First-principles data

Compound & Space group & Case & Functional & Remark & Result & expt. \\
\hline
Sb2Te3 & - & sheet, under -2% of biaxial strain in its plane & HSE03 & - & EA 4.01 eV & - \\
rhombohedral GeSb$_{2}$STe$_{3}$ & R3m & Bi$_\text{Ge}$ defect, 1 in 4 & LDA & doubtful: it includes the strain energy of another functional's geometry & substitutional energy 0.23 eV & - \\
monoclinic Ni$_{3}$In$_{2}$Bi$_{2}$ (001) & C2/m & 15.4 Å film & r2SCAN & - & work function 4.25 eV & - \\
Ga2AlAs3 & P3m1 & neutral Ga-on-As antisite (next to 1 Al and 3 Ga), under +3% of biaxial strain in the (0001) plane ({111} on the underlying cubic axes), 24-atom cell & LDA & doubtful: the moment doesn't fit the electron count, so bands are partly filled on this k-mesh & computed electronic gap between occupied and empty levels 0.000 eV & - \\
HfZrNbN3 & I4mm & (110) surface, 4.5 Å film & PBEsol & - & electronic density of states near the Fermi level (within about 0.2 eV) 0.447 states/eV per atom & - \\
tetragonal Cs$_{2}$TiBrCl$_{5}$ & I4mm & - & LDA & - & cell volume per atom 27.3 Å³ per atom & - \\
CoAl4 & I4/m & (001) surface, 7.5 Å film & LDA & doubtful & electronic density of states near the Fermi level (within about 0.2 eV) 0.486 states/eV per atom & - \\
orthorhombic Cd$_{3}$Se$_{2}$Te (110) & Cmc2$_{1}$ & 8.7 Å film & HSE06@PBE & - & EA 3.93 eV & - \\
monoclinic GaAl$_{2}$As$_{2}$P (010) & Cm & 8.0 Å film & AM05 & doubtful: it includes the strain energy of another functional's geometry & surface energy per unit area 0.73 J/m2 & - \\
GaAlNAs & P3m1 & (11-20) surface, 5.4 Å film & PBE & - & EA 4.62 eV & - \\
CoNiSi2 & Pmc21 & (010) surface, 5.8 Å film & PBE & - & work function 4.31 eV & - \\
rhombohedral Sn$_{2}$Si$_{3}$C$_{5}$ & R3m & Bi$_\text{Si}$ defect (site 2 of 3), 1 in 9 & PBEsol & - & substitutional energy 3.70 eV & - \\
orthorhombic Ta$_{3}$V$_{2}$C$_{5}$ (001) & Immm & 15.3 Å film & PBE & - & work function 4.19 eV & - \\
InGa3As4 & P-43m & neutral As vacancy, 32-atom cell, from the pure elements & PET-OMat-S (machine-learned potential) & - & defect formation energy 2.42 eV & - \\
YVO4 & I41/amd & neutral Y vacancy, 36-atom cell & r2SCAN & - & average outward displacement of the defect's nearest neighbors 0.075 Å; maximum atomic displacement in the host lattice 0.128 Å & - \\
CuAlI4 & C2/m & - & PBE+D3(BJ) & - & bulk modulus B$_{0}$ 20 GPa & - \\
tetragonal HfZr$_{3}$CN$_{3}$ & I4mm & O$_\text{N}$ defect (next to 1 Hf and 5 Zr), 8.33% O & PBEsol & - & cell length a 4.564 Å; c lattice constant 9.166 Å; mean distance between the dopant and its 6 nearest neighbours 2.349 Å; relative variation of the volume per atom 0.078 % & - \\
orthorhombic LiNb$_{2}$O$_{5}$ (010) & Pmmn & 6.1 Å film & r2SCAN & - & work function 2.95 eV & - \\
rhombohedral B$_{2}$NP (11-20) & R3m & 5.8 Å film & PBE & - & EA 4.21 eV & - \\
hexagonal Ge$_{5}$C & P-62m & - & r2SCAN & - & electronic density of states near the Fermi level (within about 0.4 eV) 0.044 states/eV per atom & - \\
TiSiC2 & P3m1 & Sb substituting for Si (site 1 of 2), 1 in 8 & HSE06 & - & computed largest energy gap near the Fermi level 1.617 eV; computed electronic gap between occupied and empty levels 0.000 eV & - \\
BaSrPd4As4 & C2/m & neutral As vacancy (site 2 of 2), 30-atom cell, from the pure elements & PET-OMAD-S (machine-learned potential) & - & defect formation energy 1.74 eV & - \\
tetragonal SrRuO$_{3}$ & I4/mcm & - & RPBE & - & computed band-gap energy 0.00 eV & SrRuO3 (phase not stated): band gap = 0 eV (metallic, no gap) \\
tetragonal Sc$_{3}$InN$_{4}$ (110) & P4/mmm & 9.1 Å film & r2SCAN+D3(BJ)-ATM & - & EA 2.60 eV & - \\